DFT results

## ordered Hf0.5Zr0.5O2 (space group Pc), iron incorporated on the hafnium sublattice (Fe(Hf)), polar orthorhombic phase, Hf and Zr in alternate (001) planes, charge 0, spin 3, about C1 symmetry, nucleus: O with 2 Zr at 2.02 to 2.15 Å and 1 Fe at 2.03 Å, 2.03 Å from the atom with the most spin
HSE06 hybrid DFT results
remark: a lower, rearranged state exists
isotropic part of the ¹⁷O hyperfine tensor: -10.2 MHz
electron–nuclear dipolar coupling constant T for ¹⁷O (A∥ = A_iso + 2T): -2.62 MHz
net unpaired spin inside the atomic Voronoi polyhedron: 0.126 electrons
spin-up minus spin-down s occupation in the atom's PAW sphere: 0.008 electrons
site-projected net spin of p character (PAW sphere): 0.103 electrons

## BN (space group F-43m), carbon incorporated on the nitrogen sublattice (C(N))
DD-RSH-CAM results
d_NN(C–B) at q = +1: 1.58 Å
off-center distance of the C dopant, charge state +1: 0.08 Å
d_NN(C–B) at q = 0: 1.55 Å
off-center distance of the C dopant, charge state 0: 0.07 Å

## bare (100)-oriented silicon surface with asymmetric dimers in a primitive (2×2) pattern, surface Si atom (bonded to 3 Si, and to N of the adsorbate; 0.4 Å below the adsorbate-free surface's top heavy atom) beside reacted SiH(NMe2)3 (split into C4H13N2Si (on Si) and C2H6N (on Si)), 0.85 nm⁻² coverage
HSE06 ΔSCF on r2SCAN+rVV10 geometries results
remark: its lab check passed, but had no case like this; other products may be lower
binding energy E_b of the silicon 2p3/2 level with respect to the vacuum level of the surface without adsorbates (calibrated to one measured line): 105.10 eV
E_B(Si 2p3/2) − E_B(substrate Si 2p3/2): 0.80 eV

## anatase (TiO2), tantalum at an interstitial site (Ta(i)), Δμ_i = 0 for all elements, relative to the elemental phases
HSE06 hybrid DFT results
remark: a lower state may be missing; an unsure finite-size correction; a hybrid suits this metal reservoir poorly; not checked against measurements
formation energy (E_F = E_g/2): -7.75 eV
favoured charge state with the Fermi energy at the middle of the band gap: 5 e
defect formation energy ΔH_D,q (q = +5, E_F = E_V): -16.95 eV

## 3C-GaP, phosphorus-on-gallium antisite defect (P(Ga)), charge-state-specific ground-state geometry
DD-r2SCAN results
remark: not checked against measurements
charge-state +1 relaxation volume, Fermi level pinned to the valence band edge: 0.5 Å³
relaxation volume ΔV_rel of the +1 charge state, Fermi energy at the conduction band edge: -2.3 Å³
∂E^f/∂ε_biax, (001) plane, tensile ε > 0, q = +1, E_F = VBM: -4 meV/%
strain derivative of the defect formation energy for uniaxial stress along [110] (tensile strain positive), charge state +1, E_F at the VBM, minimum over defect orientations: -34 meV/%
maximum strain derivative of the defect formation energy over orientations, uniaxial tension along [110], charge state +1, Fermi level at the VBM: 31 meV/%

## outward diffusion of N at the Ir(111) surface, the most weakly bound atom of an adsorbed layer of 10.3 N atoms/nm² (6 per cell), with the others left on the surface, from its most stable site up to 2.15 Å deep to that on the surface
BEEF-vdW on rescaled rev-vdW-DF2 geometries results
remark: not checked against measurements
overall barrier height excluding zero-point energy: 1.73 eV

## perovskite-type KTaO3, coherently strained (001) film, biaxial ε_∥ = -3%, I4cm symmetry, referred to pseudocubic axes with b ≥ a
DFT-LDA results
remark: not checked against measurements; functionals give different space groups
mean Ta polar displacement ⟨u_a⟩: 0.000 Å
average Ta polar off-centering along b: 0.000 Å
average polar displacement of Ta along c: 0.161 Å

## amorphous oxide with a metal composition of In:Ga:Zn = 4:1:1, In atom (bonded to 6 O; 3.89 Å from the defect) at an O vacancy holding one H (charge -1; as H on metal; the missing O was bonded to 1 In and 2 Ga; nearest metals Zn at 1.7 Å, In at 1.8 Å, In at 2.3 Å, In at 2.4 Å and Ga at 3.5 Å)
HSE06 on r2SCAN geometries results
remark: such values missed their lab check, which had only other elements; a learned potential made the glass; metals trap two of the electrons, and in HSE06 such forms are almost never as stable as charge +1
quadrupole coupling constant C_Q of ¹¹⁵In: 245 MHz

## CO adsorbed on bare Cu2O(111), coverage 0.81 per nm², intact
HSE06-D3//r2SCAN+rVV10 results
remark: distant slab atoms move, so it may depend on the cell's size; the surface is metastable, as it has a lower form
adsorption energy E_ads (negative = exothermic): -1.41 eV

## Si substituting for Cu at the (211) twin boundary in θ-CuAl2, 1.36 solutes per nm² of boundary
DFT (PBEsol) results
remark: not checked against measurements; may include another fault beside the boundary
segregation energy relative to the equivalent site in bulk CuAl2 (negative if bound), most stable site: -0.18 eV

## (101) surface of α-cristobalite SiO2 with 4.9 Q³ silanols/nm², band of the O-H stretch of weakly hydrogen-bonded OH bonded to Si (2 modes per cell) at the reacting site before the step O-H* + HfBr4 → O-HfBr3* + HBr, cell area 1.6 nm²
DFT (PBEsol) results
remark: not checked against measurements; rough, from few k-points
absolute IR intensity A per cell (E ∥ surface, both directions summed): 1100 km/mol

## hafnon (HfSiO4), silicon vacancy (V(Si)), charge 0, spin 1, about C1 symmetry, nucleus: O with 1 O at 1.21 Å and 2 Hf at 2.39 to 2.64 Å, 1.21 Å from the atom with the most spin
PBEsol on HSE06 geometries results
remark: a lower, rearranged state exists; the state is in doubt
isotropic part of the ¹⁷O hyperfine tensor: -11.6 MHz
electron–nuclear dipolar coupling constant T for ¹⁷O (A∥ = A_iso + 2T): 31.2 MHz
C_Q(¹⁷O): -10.4 MHz
net unpaired spin inside the atomic Voronoi polyhedron: 0.715 electrons

## bare Ru(0001), reaction Hf(NMe2)4 → C8H23HfN4* + H* (by C-H scission; Hf(NMe2)4 = tetrakis(dimethylamido)hafnium) at a full inhibitor layer of butanal (bound by butanal → C4H7O* + ½ H2; 3.8 per nm²), 1.57 nm² cell
r2SCAN+rVV10 results
Bader partial charge on the reacting Ru atom in the transition-state structure: 0.01 e
Bader partial charge on the reacting C atom in the transition-state structure: 0.60 e
Bader partial charge on the reacting H atom in the transition-state structure: -0.17 e

## monoclinic ZrO2 (space group P21/c), Zn on Zr's site, charge -2, no free-carrier scattering, 1e20 defects/cm³, 300 K, relaxation-time approximation
r2SCAN + T-matrix and Boltzmann transport results
remark: this method missed its lab check on dopants that give free carriers; the defect's scattering is probably a little low; the host's anharmonic force constants fit less well than usual
50% accumulation frequency of the lattice thermal conductivity: 2.8 THz
Λ_ph at 50% cumulative κ_ph: 16 nm

## gaseous PbH2, name: lead dihydride
ωB97M-V//ωB97X-D3(BJ) results
Pb 6p AO contribution to the excess-electron MO (optimized anion): 100 %
RMS orbital radius of the additional electron in the relaxed negative ion: 2.2 Å

## fully strained Al0.25Ga0.75As on GaAs(001), interface (1)
HSE06 hybrid DFT results
remark: the alloy is an ordered stand-in; not checked against measurements
conduction band offset (CBM of Al0.25Ga0.75As less that of GaAs): 0.19 eV

## one Mn atom on free-standing graphene with a single C vacancy, at 6% biaxial tension, where it lands
r2SCAN+rVV10 results
Bader charge of Mn: 1.12 e
Hirshfeld magnetic moment of Mn: 2.88 μ_B
net spin moment: 3 μ_B
shortest Mn–C distance d_min: 1.86 Å

## Al2Au (space group Fm-3m), stoichiometric composition
r2SCAN + transition-state theory with r2SCAN vibrations results
remark: this method missed its lab check on diffusion in compounds; a lower path may exist
-d ln D/d(1/k_BT) at 300 °C, D being the net-transport (not tracer) diffusivity of Al: 2.66 eV
log₁₀(D / cm² s⁻¹) for net Al transport at 100 °C (non-tracer): -36.3
log₁₀(D / cm² s⁻¹) for net Al transport at 300 °C (non-tracer): -23.8
log₁₀(D / cm² s⁻¹) for net Al transport at 400 °C (non-tracer): -20.3
frequency factor D_0 for net Al transport (not the tracer value): 0.4 cm²/s
activation volume ΔV* of the net-transport diffusion coefficient of Al (not the tracer coefficient): 1.01 atomic volumes

## CH3C(C)CH2 on Rh(111)
optB88-vdW//rev-vdW-DF2 results
remark: the same calculation in rev-vdW-DF2 missed its lab check
formation energy ΔE_f with respect to gaseous CH4 and H2: 2.99 eV

## the gas-phase dissociation Ir(hfac)⁺ → Ir⁺ + hfac, hfac: hexafluoroacetylacetonato
ωB97M-V//ωB97X-D3(BJ) results
remark: not checked against measurements; includes a large, rough spin-orbit shift; a ground state's spin is unsure
fragmentation energy at 0 K: 4.41 eV

## amorphous InGaO_x (In/Ga = 3/1), In atom (bonded to 5 O at 2.15 to 2.30 Å), pristine, quenched model 3
HSE06 on r2SCAN geometries results
remark: such values missed their lab check, which had only other elements; a learned potential made the glass
quadrupole coupling constant C_Q of ¹¹⁵In: 257 MHz

## the gas-phase dissociative electron attachment e⁻ + TiCpMe3 → TiCpMe2⁻ + CH3
r2SCAN-D4//ωB97X-D3(BJ) results
remark: not checked against measurements
thermodynamic threshold (T = 0 K): 1.78 eV

## 4H-SiC (space group P63mc), F on C's site next to a vacancy of C, 4H polytype, charge -1, on the C site with 4 Si at 1.89 Å, atom: F with 1 Si at 1.62 Å, part of the defect
r2SCAN ΔSCF results
remark: such values missed their lab check, which had only other elements
F 1s core-level binding energy shift relative to substitutional F on the C site in charge state +1: -2.09 eV
F 1s initial-state CLS vs. F_C (q = +1): -2.18 eV
final-state contribution to the F 1s core-level shift relative to F on the C site in charge state +1: 0.09 eV

## α-Ga2O3, yttrium incorporated on the gallium sublattice (Y(Ga)), uncharged
HSE06 hybrid DFT results
shortest Y–O distance around Y (×3): 2.10 Å
harmonic yttrium–oxygen stretch constant for the 3 closest oxygen atoms: 11.1 eV/Å²
interatomic distance r between Y and its 4th–6th closest O atoms: 2.28 Å
radial spring constant between yttrium and the 4th to 6th closest oxygen atoms: 3.7 eV/Å²